First-principles data

Crystal, Symmetry, Theory, Result
tetragonal Ni2MgO4, "I4_1/a, no. 88", r²SCAN+U shifted to the HSE06 gap, refractive index at 589 nm (across c) 2.76; refractive index at 589 nm (along c) 2.74
monoclinic TlInSe2O8, "C2/m, no. 12", r²SCAN shifted to the HSE06 gap, refractive index at 589 nm (nearly perpendicular to the bc plane) 1.80; refractive index at 589 nm (along b) 1.80; refractive index at 589 nm (at 10° from c) 1.86
monoclinic ReTl2RbF8, "P2/m, no. 10", r²SCAN shifted to the HSE06 gap, refractive index at 589 nm (at 31° from a) 1.62; refractive index at 589 nm (along b) 1.71; refractive index at 589 nm (at 37° from c) 1.83
BiMnSbO6, P-31c, r²SCAN+U shifted to the HSE06 gap, refractive index at 589 nm (across c) 2.52; refractive index at 589 nm (along c) 2.49
triclinic Mo2V4O13, "P1, no. 1", r²SCAN+U shifted to the HSE06 gap, refractive index at 589 nm (at 40° from b) 2.42; refractive index at 589 nm (at 40° from c) 2.66; refractive index at 589 nm (at 22° from a) 2.85
orthorhombic SnSr7N6, "Pbcn, no. 60", r²SCAN shifted to the HSE06 gap, refractive index at 589 nm (along a) 2.65; refractive index at 589 nm (along b) 2.64; refractive index at 589 nm (along c) 2.65
tetragonal CuPO4, "I-4, no. 82", r²SCAN shifted to the HSE06 gap, refractive index at 589 nm (across c) 3.48; refractive index at 589 nm (along c) 2.95
monoclinic C2H3AgN6O2, "P2_1/c, no. 14", r²SCAN+rVV10 shifted to the HSE06 gap, refractive index at 589 nm (along c) 1.64; refractive index at 589 nm (perpendicular to the bc plane) 2.00; refractive index at 589 nm (along b) 2.15
Rb2Bi(ClO4)5, P-1, r²SCAN shifted to the HSE06 gap, refractive index at 589 nm (at 29° from b) 1.63; refractive index at 589 nm (at 60° from c) 1.65; refractive index at 589 nm (at 30° from c) 1.66
trigonal Mo3Te2Se4, "P3m1, no. 156", r²SCAN+rVV10 shifted to the HSE06 gap, refractive index at 589 nm (across c) 4.60; refractive index at 589 nm (along c) 3.61
orthorhombic CaNiCrO9P2, "Pnma, no. 62", r²SCAN+U shifted to the HSE06 gap, refractive index at 589 nm (along a) 1.86; refractive index at 589 nm (along b) 1.78; refractive index at 589 nm (along c) 1.96
CsTlMgBr6, P312, r²SCAN+rVV10 shifted to the HSE06 gap, refractive index at 589 nm (across c) 2.00; refractive index at 589 nm (along c) 1.90
monoclinic KFe2HSe4O12, "P2, no. 3", r²SCAN+U shifted to the HSE06 gap, refractive index at 589 nm (at 29° from a) 1.88; refractive index at 589 nm (at 21° from c) 1.99; refractive index at 589 nm (along b) 2.03
monoclinic RuNd2NaO6, "P2_1/c, no. 14", r²SCAN shifted to the HSE06 gap, refractive index at 589 nm (along c) 2.28; refractive index at 589 nm (perpendicular to the bc plane) 2.34; refractive index at 589 nm (along b) 2.34
rhombohedral ZnMgO2, "R-3m, no. 166", r²SCAN shifted to the HSE06 gap, refractive index at 589 nm (across c) 1.87; refractive index at 589 nm (along c) 2.15
monoclinic UPb2Cs2Te6, "C2/m, no. 12", r²SCAN shifted to the HSE06 gap with spin–orbit coupling, refractive index at 589 nm (perpendicular to the ab plane) 2.80; refractive index at 589 nm (along a) 3.41; refractive index at 589 nm (along b) 3.43
trigonal RuCdTeO6, "P-31c, no. 163", r²SCAN shifted to the HSE06 gap, refractive index at 589 nm (across c) 4.10; refractive index at 589 nm (along c) 2.14
BiInO3, Pnma, r²SCAN shifted to the HSE06 gap, refractive index at 589 nm (along a) 2.39; refractive index at 589 nm (along b) 2.41; refractive index at 589 nm (along c) 2.43
PuBr3-type neptunium tribromide, -, r²SCAN+rVV10 shifted to the HSE06 gap, refractive index at 589 nm (along a) 2.25; refractive index at 589 nm (along b) 2.05; refractive index at 589 nm (along c) 2.13
tetragonal TaCs2I5Cl, "I4mm, no. 107", r²SCAN+rVV10 shifted to the HSE06 gap, refractive index at 589 nm (across c) 2.23; refractive index at 589 nm (along c) 2.28
orthorhombic Ag5PSe4Br2, "Amm2, no. 38", r²SCAN+rVV10 shifted to the HSE06 gap, refractive index at 589 nm (along a) 2.89; refractive index at 589 nm (along b) 3.07; refractive index at 589 nm (along c) 2.86
La2MgPdO6, R-3, r²SCAN shifted to the HSE06 gap, refractive index at 589 nm (across c) 2.38; refractive index at 589 nm (along c) 2.31
Li4Mn3V(PO4)4, Pm, r²SCAN+U shifted to the HSE06 gap, refractive index at 589 nm (along b) 1.69; refractive index at 589 nm (at 23° from c) 1.70; refractive index at 589 nm (at 23° from a) 1.71
tetragonal copper magnesium tin sulfide, "I-42m, no. 121", r²SCAN shifted to the HSE06 gap, refractive index at 589 nm (across c) 2.78; refractive index at 589 nm (along c) 3.00
triclinic Mo4La3O16F, "P-1, no. 2", r²SCAN shifted to the HSE06 gap, refractive index at 589 nm (nearly perpendicular to the ac plane) 1.99; refractive index at 589 nm (at 10° from c) 2.06; refractive index at 589 nm (at 20° from a) 2.07
monoclinic UMgSrO5, "C2/c, no. 15", r²SCAN shifted to the HSE06 gap with spin–orbit coupling, refractive index at 589 nm (at 9° from c) 1.89; refractive index at 589 nm (along b) 1.91; refractive index at 589 nm (nearly perpendicular to the bc plane) 1.93
rhombohedral KSbTe2S6, "R3, no. 146", r²SCAN+rVV10 shifted to the HSE06 gap, refractive index at 589 nm (across c) 3.93; refractive index at 589 nm (along c) 3.21
rhombohedral YAg2CsBr6, "R3, no. 146", r²SCAN+rVV10 shifted to the HSE06 gap, refractive index at 589 nm (across c) 1.99; refractive index at 589 nm (along c) 2.00
orthorhombic CuDyCaSe3, "Cmcm, no. 63", r²SCAN shifted to the HSE06 gap, refractive index at 589 nm (along a) 2.89; refractive index at 589 nm (along b) 2.82; refractive index at 589 nm (along c) 2.86
rhombohedral PbBaNa2Br6, "R3, no. 146", r²SCAN+rVV10 shifted to the HSE06 gap, refractive index at 589 nm (across c) 1.93; refractive index at 589 nm (along c) 1.90
monoclinic MnC6N2H4Br2, "P2_1, no. 4", r²SCAN+rVV10 shifted to the HSE06 gap, refractive index at 589 nm (nearly perpendicular to the bc plane) 1.71; refractive index at 589 nm (at 6° from c) 1.93; refractive index at 589 nm (along b) 2.02
LaB5O9, P21/c, r²SCAN shifted to the HSE06 gap, refractive index at 589 nm (along a) 1.67; refractive index at 589 nm (along b) 1.67; refractive index at 589 nm (perpendicular to the ab plane) 1.69